Simulation summary

ωB97M-V/C-PCM//B3LYP-D4 gives Ta-O bond breaking by HF₂⁻(aq) in Ta₂O₅ modeled as a TaO(OH)₂-OTaO(OH)₂ cluster (3 further explicit waters, etchant at 1 mol/L, a path on which the metal first binds the new group) (remark: this method missed its lab check; the change with temperature is unreliable; the metal has fewer neighbors than in many solids, so may react far more easily than its film; the metal may hold too few waters; ωB97M-V's barriers on metals are below measured ones; forms with a further bridge, which can be much lower, were left out) a log10 of the Eyring rate per bond in s⁻¹ (80 °C, 1 mol/L of etchant) of 0.6.

r2SCAN+rVV10 gives vacancy-compensated Al-doped Zn₀.₆₇Mg₀.₃₃O in the layered hexagonal phase, kept flat, with 4.17% Al and 2.08% vacancies per cation site (stress-free, one quasi-random Zn29Mg16Al2O48 cell) (remark: not checked against measurements) a lattice constant a of 3.430 Å and a lattice constant c of 4.313 Å.

B3LYP-D4/C-PCM predicts that the third transition state in the aqueous cleavage of the Si-Si bond of Si(OH)F-Si on an edge of a ten-atom cage cut from silicon and capped with H, as on a (100) face (a cluster model of silicon) by HF with H3O⁺ (3 further explicit waters, etchant at 1 mol/L, its parts already together, associative path; at this point: 2 H transfers) has a Si-Si distance (bond to the leaving group) of 4.101 Å and a magnitude of the imaginary frequency of 149 cm-1.

optB88-vdW on rev-vdW-DF2 geometries predicts that an ordered monolayer of the sulfonic acid C12H26O3S (R-SO3H → RSO3* + ½ H2, R = dodecyl) on clean silver (111) surface (remark: not checked against measurements; a small difference, which magnifies errors) has a reaction energy per added molecule (on going from 3.47 to 3.97 per nm², negative if favourable) of -2.4 eV and a reaction energy per added molecule (on going from 3.97 to 4.63 per nm², negative if favourable) of -2.5 eV.

PBEsol on r2SCAN+rVV10 geometries gives a substrate-free Hf₀.₅Zr₀.₅O₂ film 6 cation layers thick, cut parallel to the (001) plane of the monoclinic P21/c crystal (Hf and Zr in alternate planes, 2×1 cell, bare, doped with 1 Y for Hf and 1 interstitial H per 53 Å² cell, dopants in the middle layers) (remark: not checked against measurements; its sign can depend on which middle layer the dopants took) a change on doping in the vacuum-level step (face with the higher vacuum level before doping minus face with the lower vacuum level before doping) of -0.26 eV.

hybrid DFT (HSE06) predicts that Ir(B) in zinc-blende boron monophosphide in F-43m has a lowest stable charge of -1 e.

transition-state theory on r2SCAN+rVV10 predicts that the ligand transfer F* + AlCl2(CH3) → Cl* + AlFCl(CH3), which hands Cl to a top Sn atom (originally bonded to 5 O and 1 F) on fluorine-terminated rutile SnO₂(110) at 9.3 F nm⁻² (1.29 nm² cell) (remark: this method missed its lab check on barriers; a lower path may exist; sensitive to the slab's thickness; the products lie above the transition state) has a log10 of the rate constant of crossing the barrier in s⁻¹ (from the adsorbed state, 150 °C) of 9.7, a log10 of the rate constant of crossing the barrier in s⁻¹ (from the adsorbed state, 250 °C) of 10.2 and a log10 of the rate constant of crossing the barrier in s⁻¹ (from the adsorbed state, 350 °C) of 10.5.

LAK ΔSCF on r2SCAN geometries gives an O atom (neighbours Ga at 1.82 Å (which has 4 O), Ga at 1.83 Å (4 O), Zn at 2.05 Å (3 O); 2.93 Å from the defect) at an O vacancy holding two H (charge 0; as two H on metals; the missing O was bonded to 2 Ga and 1 Zn; nearest metals Ga at 1.7 Å, Ga at 2.0 Å, Zn at 2.4 Å, Zn at 3.0 Å and Zn at 3.3 Å) in a-GaZnO (Ga:Zn = 1:1) (remark: not checked against measurements; a learned potential made the glass) a core-level O 1s binding-energy shift (relative to its element's mean in the defect-free film) of 0.37 eV.